First-principles data

Compound & Space group & Case & Theory & Remark & Result \\
\hline
single Al adatom on monolayer h-BN under 1.5% of biaxial tension & - & - & GGA-PBEsol & the same calculation in r2SCAN+rVV10 missed its lab check on barriers & minimum activation energy for surface diffusion by hopping 0.068 eV \\
α-cristobalite SiO2(101) with 4.9 single silanols per nm² & - & reaction O-Sc(C5H5)2* + O3 → O-Sc(C5H5)(C5H5O3)* (oxidant's insertion; following O-H* + ScCp3 → O-Sc(C5H5)2* + CpH; the grafted Sc is bonded to one O and one OH of the surface), 1.63 nm² cell & HSE06-D3(BJ)//r²SCAN+rVV10 & not checked against measurements; one determinant describes ozone poorly & TS energy vs. separated reactants -0.08 eV; ΔE‡_rev 1.33 eV \\
zinc on the hafnium site near the interface of a-HfO$_{2}$ on a-InGaZnO$_{4}$ & - & 2.6 Å into the amorphous HfO2 from interface 2, at a site bonded to 6 O & TASK & one site in one model; shallow levels aren't counted; includes a wider rearrangement of the stack & lowest-formation-energy charge state with the Fermi level at the valence band edge of amorphous InGaZnO$_{4}$ 1 e; q(E$_{F}$ = E$_{CBM}$), a-InGaZnO$_{4}$ -2 e \\
BaTiO$_{3}$ in the perovskite structure with 4 Sr and 4 Zr substituting for Ba and Ti, respectively, per 8 f.u. & - & one quasi-random cell, stress-free, space group P1, pseudocubic axes a ≤ b ≤ c, single domain at 0 K and fixed strain & r²SCAN+rVV10 with PBEsol's Born charges and ε∞ & this method missed its lab check; the cell is polar, so this may be a frozen ferroelectric's response & effective k value along a over ±1 MV/cm 63.4; polarization change ΔP along a under 1 MV/cm applied in the dielectrically stiffer sense 5.07 μC/cm²; stored energy density at 1 MV/cm along a (stiffer field polarity) 2.45 J/cm³; a-axis polarisation induced by a field of 1 MV/cm in the more polarisable sense 5.98 μC/cm²; stored energy density ∫E dP from 0 to 1 MV/cm along a, in the softer sense 3.07 J/cm³ \\
amorphous HfO$_{2}$ surface with OH at an areal density of 6.7 nm⁻² & - & surface O atom (bonded to Hf, and to Al of the adsorbate; 1.3 Å below the adsorbate-free surface's top heavy atom) beside the adsorbed product of the step O-H* + AlCl3 → O-AlCl2* + HCl, coverage 0.84 per nm² & r²SCAN on r²SCAN+rVV10 geometries & one small patch, and a learned potential made the glass; the product may have lower forms & ground-state Bader charge of O -1.43 e; Bader charge of O with the core hole (hole charge included) -0.82 e \\
Si(100)-(2×1), with one H on each dimer atom & - & one impact of a neutral 50 eV Ar atom, incident at 75° from the normal, on a line that passes 1.61 Å from H 1.4 Å above the top and 0.75 Å from H 1.4 Å above the top, slab at 0 K, depths below the host's highest atom, negative above it & r²SCAN molecular dynamics & one trajectory, not a mean & projectile depth in the 175.3 fs snapshot -4.45 Å \\
single manganese adatom at the B-type step edge, with its triangular microfacet, on rhodium (111) & - & - & transition-state theory on r²SCAN+rVV10 with PBEsol's prefactor & this method missed its lab check on barriers; the slab's magnetism may be an artefact; only a scale, as the barrier is under 3 kT & terrace site-to-site jump frequency per path at 250 °C 1.5e+11 s⁻¹; terrace site-to-site jump frequency per path at 400 °C 2.8e+11 s⁻¹ \\
rhombohedral BaTiO$_{3}$ & R3m, rhombohedral & substitutional Rh impurity at the Ti site & HSE & - & luminescence band width at room temperature for capture of an electron by the defect with charge 0 0.66 eV \\
ZrSi$_{2}$ & Cmcm, orthorhombic & self-supporting film (orientation (110), thickness 1.19 nm), 20 atomic layers, both faces Si-terminated and cut 0.37 Å above the next Si layer & r²SCAN & - & N(E$_{F}$) 0.276 states/(eV atom) \\
H-terminated Si$_{0.5}$Ge$_{0.5}$(100)-(2×1) (one H per dimer atom) after addition of 3.3 HCl per nm² & - & recoil ejection of Cl from the surface, kick along the outward normal to the Cl atom, which has 1 Cl-Si bond to the surface and is outermost, 1.22 nm² cell at 0 K & HSE06 on r²SCAN geometries & not checked against measurements & ΔE for removal of neutral Cl to infinity (all atoms frozen) 4.44 eV \\
α-In$_{2}$Se$_{3}$-type monolayer of AlInSSe$_{2}$ with Se-Al-S-In-Se stacking from the bottom & - & the polar form is the one with its fourfold metal below, lowest form kept from a search in a 1×1 cell, on the polar form's lattice, space group P3m1 & r²SCAN+rVV10 & not checked against measurements; only roughly relaxed, and may have returned to the polar or another known form & total energy minus that of the polar structure 2.00 meV per 5-atom cell; absolute electrostatic potential step across it 1.60 V; thickness measured from the bottom atomic plane to the top atomic plane 6.24 Å \\
Rh(CH$_{2}$CHCH$_{2}$)(CO)$_{2}$* dissociation to Rh(CH$_{2}$CHCH)(CO)$_{2}$* and H* on the Al/Rh-terminated RhAl(110) surface with 15.8 preadsorbed Rh atoms per nm² & - & 1.01 nm² cell & rev-vdW-DF2 & this method missed its lab check on clean surfaces' barriers & transition-state energy relative to the gas-phase reactant -3.49 eV; ΔE$_{a}$,app (covered − clean), with gas-phase reference states -1.62 eV \\
CF$_{3}$C(O)O on the (111) surface of iridium precovered with 5.8 oxygen atoms per nm² & - & 1.03 nm² cell & rev-vdW-DF2 & - & shortest O-Ir distance (adsorbate O, surface Ir) 2.11 Å; internal O-C bond length of the adsorbate 1.26 Å; adsorbate C–C bond length 1.55 Å; longest C-F bond length in the adsorbate 1.35 Å \\
amorphous In-Zn oxide (In:Zn = 1:2) & - & O atom (bonded to 4 In at 2.22 to 2.47 Å), defect-free, quenched sample 7 & HSE06 on r²SCAN geometries & such values missed their lab check; a learned potential made the glass & nuclear quadrupole coupling constant C_Q of ¹⁷O -1.96 MHz \\
C on O's site near the interface of amorphous Al2O3 on amorphous InGaZn4O7 & - & 6.6 Å into the amorphous InGaZn4O7 from interface 1 & TASK & one site in one model; one charge is only metastable; the glass itself may hold the carrier; includes a wider rearrangement of the stack; an unsure charge correction; the same calculation in HSE06 missed its lab check & trap energy E$_{T}$ − E$_{V}$ for the +4/+3 transition, with respect to the a-InGaZn$_{4}$O$_{7}$ valence band 2.46 eV \\
Al$_{8}$SbAs$_{7}$ & F$\bar{4}$3m, cubic & F interstitial defect, an ordered alloy & r²SCAN with HSE06 band edges & a lower state may be missing & (+/-) level relative to the valence band maximum 0.22 eV; (+/-) level's depth below the conduction band minimum 1.43 eV \\